{"formula": "reaction MoCp2Cl2* + H* → MoCp2Cl* + HCl* on Mo(110)", "xc": "harmonic transition-state theory on r²SCAN+rVV10//rev-vdW-DF2", "remark": "the same calculation in rev-vdW-DF2 missed its lab check on barriers; the barrier may be far too high, as the path may not begin at the reactant's lowest pose; probably too high; only an estimate, as no saddle converged", "log10 of the forward rate constant in s⁻¹ at 200 °C, per site at unit coverages": -19.0, "log10 of the forward rate constant in s⁻¹ at 300 °C, per site at unit coverages": -13.0, "log10 of the forward rate constant in s⁻¹ at 400 °C, per site at unit coverages": -8.7, "log10 of the reverse reaction rate per site in s⁻¹ at unit coverages and 300 °C": -21.1}